Computed values

LDA on r2SCAN+rVV10 geometries predicts that a free-standing (110) film of 4 cation layers cut from non-polar orthorhombic (Pbcn) HfO2 (indexed on a 4.9 × 5.7 × 5.2 Å cell, bare) (remark: not checked against measurements) has a γ_surf (mean of both faces) of 1.62 J m⁻², a relative energy with the bulk monoclinic (P21/c) phase set to zero of 680.3 meV per cation, a total energy of the corresponding bulk phase relative to the bulk m-phase (P21/c) of 184.9 meV per cation and a vacuum-level difference ΔE_vac between the two sides (absolute value) of 0.00 eV.
r2SCAN on r2SCAN+rVV10 geometries predicts that a free-standing (010) film of 5 cation layers cut from monoclinic (P21/c) Hf0.5Zr0.5O2 (Hf and Zr in alternate planes, bare) (remark: not checked against measurements; it may have no barrier to the lower form; only metastable) has a γ_surf (mean of both faces) of 1.82 J m⁻², a relative energy with the bulk monoclinic (P21/c) phase set to zero of 602.6 meV per cation and a vacuum-level difference ΔE_vac between the two sides (absolute value) of 0.18 eV.
HSE06 on r2SCAN+rVV10 geometries gives a T-phase (P42/nmc) ZrO₂ (001) film with 8 layers of metal ions and vacuum on both sides (indexed on a 3.6 × 3.6 × 5.2 Å cell, bare) (remark: not checked against measurements) a γ_surf (mean of both faces) of 1.27 J m⁻², a relative energy with the bulk monoclinic (P21/c) phase set to zero of 352.3 meV per cation, a total energy of the corresponding bulk phase relative to the bulk m-phase (P21/c) of 95.3 meV per cation and a vacuum-level difference ΔE_vac between the two sides (absolute value) of 0.00 eV.